First-principles data

Task: estimate the r2SCAN molecular dynamics result for one impact of a neutral 50 eV Ar atom on bare α-Al2O3(0001) (incident along the normal, aimed at a point 0.1 Å from the highest Al atom, on a line that passes 0.10 Å from Al at the top and 1.61 Å from O 0.1 Å below the top, slab at 0 K, depths below the host's highest atom, negative above it) (remark: one trajectory, not a mean).
Answer: projectile depth position (t = 0.8 fs) -3.87 angstrom, projectile depth position (t = 5 fs) -3.22 angstrom, projectile depth position (t = 9.2 fs) -2.57 angstrom, projectile depth position (t = 13.4 fs) -1.92 angstrom, projectile depth position (t = 18.5 fs) -1.22 angstrom and projectile depth position (t = 19.4 fs) -1.14 angstrom

Q: What does r2SCAN molecular dynamics give for one impact of a neutral 50 eV Ar atom on bare TiN(100) surface (incident at 55° from the normal, on a line that passes 1.89 Å from N at the top and 1.72 Å from Ti 0.2 Å below the top, slab at 0 K, depths below the host's highest atom, negative above it) (remark: one trajectory, not a mean)?
A: The projectile depth position (t = 26.1 fs) is -1.77 angstrom, the projectile depth position (t = 30.5 fs) is -1.45 angstrom, the projectile depth position (t = 43 fs) is -0.96 angstrom, the projectile depth position (t = 60.7 fs) is -1.31 angstrom, the projectile depth position (t = 86.8 fs) is -2.79 angstrom and the projectile depth position (t = 106.1 fs) is -4.02 angstrom.

Q: What does r2SCAN molecular dynamics give for one impact of a neutral 75 eV Ar atom on (2×1)-reconstructed silicon (100) surface with one chlorine atom bonded to each dimer atom (θ = 0°, impact point 0.1 Å from the uppermost Si atom, impact parameter 0.75 Å to an Cl at +1.9 Å and 0.10 Å to an Si at 0 Å relative to the top, Ts = 0 K, depth positive below the highest host atom, negative above) (remark: one trajectory, not a mean)?
A: The projectile depth position (t = 19.6 fs) is -2.34 angstrom, the projectile depth position (t = 24.5 fs) is -1.88 angstrom, the projectile depth position (t = 63.1 fs) is -0.39 angstrom, the projectile depth position (t = 176 fs) is -1.65 angstrom, the projectile depth position (t = 296 fs) is -3.57 angstrom and the projectile depth position (t = 392 fs) is -5.49 angstrom.

Q: What does r2SCAN molecular dynamics give for one impact of a neutral 25 eV He atom on bare W(100) (incident along the normal, on a line that passes 1.45 Å from W at the top and 1.35 Å from W 1.5 Å below the top, slab at 0 K, depths below the host's highest atom, negative above it) (remark: one trajectory, not a mean)?
A: The projectile depth position (t = 409.5 fs) is 3.05 angstrom.

Q: What does r2SCAN molecular dynamics give for one impact of a neutral 50 eV Ar atom on α-quartz SiO2(0001) with 9.7 geminal silanols per nm² and an OH-for-F exchange density of 6.3 nm⁻² (0° (normal) incidence, 0.42 Å from F at the surface top and 1.70 Å from H 0.1 Å below the top, 0 K, depth below the topmost host atom, negative for positions above it) (remark: one trajectory, not a mean)?
A: The projectile depth position (t = 0.8 fs) is -3.20 angstrom, the projectile depth position (t = 5 fs) is -2.55 angstrom, the projectile depth position (t = 9.2 fs) is -1.90 angstrom, the projectile depth position (t = 13.5 fs) is -1.29 angstrom, the projectile depth position (t = 16.2 fs) is -0.96 angstrom and the projectile depth position (t = 20.2 fs) is -0.62 angstrom.

Q: What does r2SCAN molecular dynamics give for one impact of a neutral 25 eV Ar atom on NH2/NH-bearing β-Si3N4(0001) (6.0 and 6.0 per nm² respectively) after 4.0 exchanges per nm² of NH2 for Cl (perpendicular impact on a slab at 0 K, lateral offsets of 1.45 Å from Cl lying 0.3 Å above the uppermost host atom and 1.65 Å from H lying 0.8 Å below it, depth positive below that atom) (remark: one trajectory, not a mean)?
A: The projectile depth position (t = 1.2 fs) is -3.73 angstrom, the projectile depth position (t = 7.1 fs) is -3.08 angstrom, the projectile depth position (t = 13 fs) is -2.43 angstrom, the projectile depth position (t = 19 fs) is -1.80 angstrom, the projectile depth position (t = 26.7 fs) is -1.09 angstrom and the projectile depth position (t = 33.9 fs) is -0.54 angstrom.